formula  symmetry  method  remark  result
BaHfN₂O₈  C2/m  r2SCAN+D3(BJ)  doubtful  harmonic average of the effective mass of holes over crystal directions 1.901 m_0
Ge₂Sc  Fmmm  DFT (LDA)  -  volume 17.6 Å³/atom
MgBeZn₂S₄ (magnesium beryllium zinc sulfide)  P3m1  PET-OMat-S (machine-learned potential)  -  lowest zone-center optical phonon frequency (negative if imaginary) 58.40 cm⁻¹
ordered Cd₀.₂₅Zn₀.₇₅O  R3̄m  DFT-PBEsol  without LO-TO splitting  top zone-centre optical mode 501 cm⁻¹